Computed values

crystal & symmetry & system & theory & remark & result \\
\hline
methylated amorphous SiO2 (a model of SiOCH), with 2.8 Si-CH3 and 1.4 OH per nm² & - & reaction AsH3 → AsH2* + H* (with the H going to the surface's O, opening one of the surface's Si-O bonds), 1.45 nm² cell & HSE06-D3(BJ)//r2SCAN+rVV10 & r2SCAN+rVV10 missed its lab check on barriers; a lower path may exist; one patch of a glass that a learned potential made; the slab may have a lower form & activation barrier (from the adsorbed state) 2.64 eV; transition-state energy (relative to the separated reactants) 2.14 eV \\
a shorted capacitor of wurtzite Ga0.67Sc0.33N (0001) between N-ended TiN(111) electrodes & - & 8 cation planes thick, ordered alloy with zigzag chains of the rarer cation, rock-salt TiN strained to fit the film, abrupt single-domain model, planes counted from the interface that the polarization points away from & r2SCAN+rVV10 & not checked against measurements & out-of-plane polar cation-anion offset in cation plane 1 0.49 Å; out-of-plane polar cation-anion offset in cation plane 2 0.55 Å; out-of-plane polar cation-anion offset in cation plane 3 0.57 Å; out-of-plane polar cation-anion offset in cation plane 4 0.57 Å; out-of-plane polar cation-anion offset in cation plane 5 0.56 Å; out-of-plane polar cation-anion offset in cation plane 6 0.55 Å \\
monoclinic HfO2 & P21/c & interstitial H next to interstitial N, charge +1, spin 1/2, about C1 symmetry, nucleus: Hf with 7 O at 2.05 to 2.33 Å and 1 N at 2.18 Å, 2.18 Å from the atom with the most spin & DD-PBE0 on HSE06 geometries & this charge is never the stable one & net spin on the atom (in its Voronoi cell) -0.006 electrons \\
ZnF₂(110) & - & reaction Zn(acac)* + F* + Hacac(g) → Zn(acac)2* + HF(g) at a top Zn atom (originally bonded to 5 F), 1.65 nm² cell & rev-vdW-DF2//r2SCAN+rVV10 & not checked against measurements; a state may be metastable; crowded by its periodic images & reaction energy of the ligand's uptake 0.47 eV \\
CF₂ adsorbed on the clean Ti(0001) surface & - & coverage 0.84 per nm², intact & r2SCAN+rVV10 & the slab's magnetism is unchecked; the slab's magnetism is probably much exaggerated; at best metastable, as a reacted form is lower in r2SCAN+rVV10 & shortest bond from adsorbate C to surface Ti 2.08 Å; shortest bond from adsorbate F to surface Ti 2.15 Å; largest change in C-F bond length on adsorption 0.152 Å \\
glassy AlN & - & one Ar atom, at one cell's lowest site, centred 1.45 Å from the nearest atom of the undisturbed glass, closest contact Ar to Al 2.47 Å, at rest & r2SCAN+rVV10 & a learned potential made the glass; bonds of the glass change; counted from a lower form of the glass & harmonic wavenumber of the guest with the glass held still (highest mode) 260 cm-1; harmonic wavenumber of the guest with the glass held still (2nd highest mode) 220 cm-1; harmonic wavenumber of the guest with the glass held still (3rd highest mode) 180 cm-1 \\
gas-phase dissociative electron attachment e⁻ + GeMe(SiH3) → Ge(SiH3) + CH3⁻ & - & - & r2SCAN-D4//ωB97X-D3(BJ) & not checked against measurements & thermochemical threshold energy at 0 K 2.59 eV \\
the gas-phase dissociation LaH(NHMe)2 → La(NHMe)2 + H & - & - & PBE0-D3(BJ)//ωB97X-D3(BJ) & not checked against measurements & bond dissociation energy at 0 K 2.76 eV \\
HZO (HfZrO₄) & Cmmm & bromine substitutional on oxygen, on the 4g site with 1 Hf + 2 Zr neighbours at a mean 2.10 Å & DFT-HSE06 & a lower state may be missing; a charge may not be stable; the host's gap may be too narrow; this method missed its lab check & transition level above valence band (+1/0) 4.97 eV; transition level below conduction band (+1/0) 0.35 eV; transition level above valence band (0/-1) 5.00 eV; transition level below conduction band (0/-1) 0.31 eV \\
Ge-O scission by H₃PO₄ (aqueous, Ge cluster model Ge(GeH₃)₃-OH) & - & 3 further explicit waters, etchant at 1 mol/L, associative path & ωB97M-V/SMD//B3LYP-D4 & this method missed its lab check; rough, as its top isn't a saddle & Gibbs energy barrier at 25 °C (largest rise from the reactants or any minimum reached first) 49.1 kJ/mol; log10 of the Eyring rate per bond in s⁻¹ (25 °C, 1 mol/L of etchant) 4.2; log10 of the second-order Eyring rate constant per bond in L mol⁻¹ s⁻¹ (25 °C, dilute limit) 4.2 \\
fcc Ir & Fm-3m & Cr on Ir's site & RPBE & the same calculation in PBEsol missed its lab check & isotropic principal value of the elastic dipole (positive if it expands the crystal) -4.5 eV \\
gaseous TiCl3(NCO)⁺ & - & doublet, cation of: trichloro(isocyanato)titanium & ωB97X-D3(BJ) & - & largest Cl-Ti-N angle 109 degrees \\
indium adatom on a free-standing trigonal-prismatic (2H) MoSe₂ monolayer & - & - & DFT-HSE06 & not checked against measurements & formation energy when neutral (from solid In) 1.36 eV \\
the gas-phase dissociation RuH(CO)2 → RuH(CO) + CO & - & - & CCSD(T)//ωB97X-D3(BJ) & not checked against measurements & bond dissociation energy at 0 K 1.57 eV \\
(2×1) reconstruction of clean Si(001) & - & band of the Si-P stretch of PH2 bonded to Si (mixed with the motion of the slab's own bonds; one mode per cell) at the reacting site after the step PH3(g) → PH2* + H* (at the two atoms of one dimer (bare Si and bare Ge)), 2.4 nm² cell & DFT-PBEsol & the product may have lower forms & mean length of the stretching bonds 2.272 Å \\
non-crystalline InGaZnO₄ & - & O atom (bonded to 1 In and 3 Zn; 3.14 Å from the defect) at interstitial H (charge -1; as a hydroxyl; nearest metals Zn at 2.5 Å, Zn at 2.5 Å, Ga at 2.7 Å, In at 2.9 Å and Ga at 3.0 Å) & HSE06 on r2SCAN geometries & such values missed their lab check; a learned potential made the glass; it may ionize in a larger cell; metals trap two of the electrons, and in HSE06 such forms are almost never as stable as charge +1 & quadrupole coupling C_Q of ¹⁷O 2.69 MHz \\
gaseous Ti(SH) & - & name: (sulfanyl)titanium & ωB97M-V without VV10//ωB97X-D3(BJ) & - & dipole moment 3.96 D \\
B at the coincidence heterointerface of Ir(111) on Si-terminated 3C-SiC(111) & - & one solute atom per 0.77 nm², matched at 4:3 surface cells, rotated by 30°, SiC strained by 1.9% and 1.9% & DFT-r2SCAN & not checked against measurements; an idealized interface, with no sites tried inside the SiC & segregation energy from an interstitial site in bulk Ir (negative if bound) (most stable site) -1.20 eV \\
second transition state in the aqueous cleavage of the Ge-Cl bond of Ge(OH)3-Cl by water & - & 3 further explicit waters, in pure water, associative path; at this point: H transfer & B3LYP-D4/C-PCM & - & Ge-Cl distance (bond to the leaving group) 2.400 Å; magnitude of the imaginary frequency 555 cm-1 \\
amorphous mixed oxide of indium, gallium and zinc in the atomic proportions 4:2:3 & - & O atom (bonded to 2 In and 2 Ga; 3.08 Å from the defect) at an O vacancy holding one H (charge -1; as H on metal; the missing O was bonded to 1 In, 1 Ga and 1 Zn; nearest metals Zn at 1.8 Å, In at 1.8 Å, In at 2.8 Å, In at 2.9 Å and Ga at 3.1 Å) & DFT-r2SCAN & such values missed their lab check; a learned potential made the glass; metals trap two of the electrons, and in HSE06 such forms are almost never as stable as charge +1; the sign means little, as η is near 1 & quadrupole coupling C_Q of ¹⁷O 1.86 MHz; field-gradient asymmetry η 0.96 \\
Mo₈P₅ & Pm & - & rev-vdW-DF2 & not checked against measurements & formation energy (from solid Mo and black phosphorus) -0.5 eV per atom \\
H-terminated GaN(0001) & - & reaction GaCH3(g) → GaCH3* (adsorption of a growth species), H on three top atoms in four, 1.05 nm² cell & rev-vdW-DF2//r2SCAN+rVV10 & not checked against measurements & adsorption energy (negative if bound) -2.09 eV \\
the gas-phase ion-pair formation e⁻ + Ta(O)H2 → TaH2⁺ + O⁻ + e⁻ & - & - & PBE0-D3(BJ)//ωB97X-D3(BJ) & not checked against measurements & thermochemical threshold energy at 0 K 14.39 eV \\
4H-SiC & P63mc & Mg on Si's site next to interstitial C, 4H polytype, charge -2, Cs symmetry, local vibrational mode: the 3rd highest of 3, in a phonon gap & PBEsol at r2SCAN's lattice & its lab check passed, but had no case like this & harmonic wavenumber 649 cm-1 \\
Ni(dmap)2 adsorbed on Ni-terminated δ-Ni2Si(100) (axes b < a < c) & - & dmap: 1-dimethylamino-2-propoxide & rev-vdW-DF2 & this method missed its lab check on binding energies & harmonic free energy of adsorption at 10 Pa (200 °C) -1.17 eV; harmonic free energy of adsorption at 10 Pa (300 °C) -0.87 eV; harmonic free energy of adsorption at 10 Pa (400 °C) -0.58 eV \\
amorphous Al2O3 with 7.2 OH per nm² & - & H2O adsorbed on a full inhibitor layer of bis(dimethylamino)dimethylsilane (bound by SiMe2(NMe2)2 + H* → SiC4H12N* + C2H7N; 1.8 per nm²), 1.11 nm² cell, gas at 10 Pa & transition-state theory on optB88-vdW//r2SCAN+rVV10 & r2SCAN+rVV10 missed its lab check on layers' densities and losses; one patch of a glass that a learned potential made; the slab has a lower form & log10 of the equilibrium fractional coverage by the intact molecule, ignoring reactions (250 °C) -5.8 \\
amorphous Si₃N₄ with 4.3 NH₂ and 4.3 NH per 100 Å² of surface & - & reaction N-H* + RuCpEt(CO)2 → N-RuEt(CO)2* + CpH (RuCpEt(CO)2 = dicarbonyl(cyclopentadienyl)(ethyl)ruthenium) at a full inhibitor layer of acetic acid (bound by AcOH + NH2* → C2H3O2* + NH3; 4.3 per nm²), less one molecule per cell,, 1.16 nm² cell, gas at 10 Pa & transition-state theory on r2SCAN+rVV10 & not checked against measurements; its edge-sharing tetrahedra may be unusually reactive; one patch of a glass that a learned potential made; the slab has a lower form; with estimated vibrations & log10 of the net rate per site in s⁻¹, ignoring competing reactions (150 °C) -19.9; log10 of the net rate per site in s⁻¹, ignoring competing reactions (250 °C) -16.4; log10 of the net rate per site in s⁻¹, ignoring competing reactions (350 °C) -14.1 \\
O interstitial near the SiO₂/Si₃N₄ interface & - & 0.5 Å into the amorphous Si3N4 from interface 1, bonded to 2 Si at charge +1, bonded to 2 Si at charge -2 & DFT-HSE06 & one site in one model; the defect moves or rebonds away from this site; its depth differs with its charge; this method missed its lab check & isotropic N-14 hyperfine coupling of the atom with the most spin (charge state -1) 29.2 MHz \\
Al & Fm-3m & in tension along [110], other stresses relaxed & RPBE & - & true tensile stress (at 1% tensile strain) 0.73 GPa; true tensile stress (at 2.5% tensile strain) 1.69 GPa; true tensile stress (at 5% tensile strain) 3.01 GPa; true tensile stress (at 7.5% tensile strain) 3.87 GPa; true tensile stress (at 10% tensile strain) 4.28 GPa; true tensile stress (at 12.5% tensile strain) 4.47 GPa \\
SiH on Si-terminated RhSi(011) (MnP prototype, axes b < a < c) & - & - & rev-vdW-DF2 & - & shortest bond from adsorbate Si to surface Rh 2.44 Å; shortest bond from adsorbate Si to surface Si 2.47 Å; Si-H bond length within the adsorbate 1.50 Å \\
MFM capacitor at V = 0 (film: Pca21 Hf₀.₅Zr₀.₅O₂ (001), both electrodes: W (110)) & - & 8 cation planes thick, ordered alloy, bcc W strained to fit the film, abrupt single-domain model, polarization counted from cubic fluorite, with 1/2 H added for each outermost cation at its top interface & PBEsol on r2SCAN+rVV10 geometries & not checked against measurements & difference between the polarities in the two interfaces' mean electron barrier (polarized up minus down) -0.16 eV; energy difference between the polarities (polarized up minus down) -0.12 J/m² \\
decomposition of chemisorbed or physisorbed Ir(C₂H₅)F₅ to surface-bound Ir(C₂H₄)F₅ and H on Al/Ir-terminated IrAl(110) & - & - & harmonic transition-state theory on RPBE//rev-vdW-DF2 & the path may rise further; only an estimate, as no saddle converged; further bonds break past the saddle & log10 of the forward rate constant in s⁻¹ (200 °C) 5.7; log10 of the forward rate constant in s⁻¹ (300 °C) 6.7; log10 of the forward rate constant in s⁻¹ (400 °C) 7.4; log10 of the backward rate constant in s⁻¹ (300 °C, per site at unit coverages) 3.8 \\